Calculated properties

Calculations on Rb3NaF4 [Pm-3m] with PBEsol yield an isotropic shear modulus μ (Hill approximation) of 16.10 GPa, a polycrystalline Young's modulus (Hill) of 41.34 GPa, an ω_max(Γ) of the simulation cell of 214.3 cm^-1, a polycrystalline Poisson's ratio ν (Hill average) of 0.284, a longitudinal acoustic velocity (polycrystalline average) of 3.840 km/s and a polycrystalline shear wave velocity of 2.110 km/s. Calculations on Cd2Al4Se7S [R3m] with PET-MAD-S 1.6 (machine-learned potential) yield an isotropic shear modulus μ (Hill approximation) of 28.77 GPa, a polycrystalline Young's modulus (Hill) of 76.39 GPa, an ω_max(Γ) of the simulation cell of 384.1 cm^-1, a ΔE_mix vs. I41/amd CdAl₂S₄ and I41/amd CdAl₂Se₄ of 5.962 meV/atom, a polycrystalline Poisson's ratio ν (Hill average) of 0.328 and a longitudinal acoustic velocity (polycrystalline average) of 4.807 km/s. With vdW-DF-cx, we obtain for the lanthanum yttrium chloride LaYCl₆ [P6̄, no. 174] an isotropic shear modulus μ (Hill approximation) of 20.97 GPa, a polycrystalline Young's modulus (Hill) of 53.93 GPa, an ω_max(Γ) of the simulation cell of 266.1 cm^-1, a polycrystalline Poisson's ratio ν (Hill average) of 0.286, a longitudinal acoustic velocity (polycrystalline average) of 4.338 km/s and a polycrystalline shear wave velocity of 2.374 km/s. Experiment gives PbS (Fm-3m) a shear modulus of 33 GPa (cubic, 293 K, polycrystal average from single-crystal data), a Young's modulus of 70.2 GPa (300 K, ultrasonic pulse-echo), a C11 of 127 GPa (rock salt, 300 K), a C12 of 29.8 GPa (galena, single crystal, 298 K), a C44 of 25 GPa (galena, single crystal, 298 K) and a Poisson's ratio of 0.28 (galena, isotropic mean value for mineral). Calculations on galena (lead sulfide) [Fm3̄m, no. 225] with PET-OMAD-S (machine-learned potential) yield an isotropic shear modulus μ (Hill approximation) of 25.23 GPa, a polycrystalline Young's modulus (Hill) of 65.36 GPa, a C11 of 136.2 GPa, a C12 of 11.69 GPa, a C44 of 12.34 GPa and a polycrystalline Poisson's ratio ν (Hill average) of 0.295. With PET-OMat-S+D3(BJ) (machine-learned potential), we obtain for AlAsBiIn [Cm, no. 8] an isotropic shear modulus μ (Hill approximation) of 23.40 GPa, a polycrystalline Young's modulus (Hill) of 60.29 GPa, a polycrystalline Poisson's ratio ν (Hill average) of 0.288, a longitudinal acoustic velocity (polycrystalline average) of 3.672 km/s, a polycrystalline shear wave velocity of 2.003 km/s and a Debye temperature derived from elastic moduli of 213.3 K. Calculations on NbReGe4 [C2/m] with MACE-MPA-0 (machine-learned potential) yield an isotropic shear modulus μ (Hill approximation) of 95.03 GPa and a polycrystalline Young's modulus (Hill) of 234.6 GPa. Calculations on the scandium aluminum indium oxide ScAlIn₂O₆ [R3, no. 146] with SevenNet-l3i5 (machine-learned potential) yield an isotropic shear modulus μ (Hill approximation) of 72.02 GPa, a polycrystalline Young's modulus (Hill) of 189.4 GPa, a C11 of 295.5 GPa, a C12 of 151.9 GPa, a C13 of 106.5 GPa and a C33 of 234.7 GPa. Calculations on TiCoNiAl intermetallic [P4mm, no. 99] with MACE-MPA-0 (machine-learned potential) yield an isotropic shear modulus μ (Hill approximation) of 63.82 GPa, a polycrystalline Young's modulus (Hill) of 169.7 GPa, a C11 of 204.6 GPa, a C12 of 156.5 GPa, a C13 of 130.3 GPa and a C33 of 253.5 GPa. Calculations on Al₃As₂P [Cmc2₁, no. 36] with GFN1-xTB (tight binding) yield an isotropic shear modulus μ (Hill approximation) of 31.70 GPa, a polycrystalline Young's modulus (Hill) of 82.33 GPa, an ω_max(Γ) of the simulation cell of 404.7 cm^-1 and a ΔE_mix vs. P63mc AlP and P63mc AlAs of -25.42 meV/atom. Calculations on the erbium ruthenium nickel silicide ErRuNiSi₂ [I4̄m2, no. 119] with MACE-MPA-0 (machine-learned potential) yield an isotropic shear modulus μ (Hill approximation) of 68.00 GPa, a polycrystalline Young's modulus (Hill) of 177.0 GPa, a C11 of 219.8 GPa, a C12 of 95.54 GPa, a C13 of 119.2 GPa and a C33 of 235.2 GPa. Calculations on Cd5Se4Te [I-4m2] with PET-OMAD-S+D3(BJ) (machine-learned potential) yield an isotropic shear modulus μ (Hill approximation) of 12.68 GPa, a polycrystalline Young's modulus (Hill) of 35.26 GPa, a C11 of 76.26 GPa, a C12 of 36.09 GPa, a C13 of 48.56 GPa and a C33 of 61.33 GPa. Calculations on L10 AgPd with MACE-MPA-0 (machine-learned potential) yield an isotropic shear modulus μ (Hill approximation) of 36.99 GPa, a polycrystalline Young's modulus (Hill) of 99.38 GPa, an ω_max(Γ) of the simulation cell of 170.7 cm^-1, a mixing energy relative to Ag and Pd in the Fm3̄m structure of -33.86 meV/atom, a polycrystalline Poisson's ratio ν (Hill average) of 0.344 and a longitudinal acoustic velocity (polycrystalline average) of 3.815 km/s.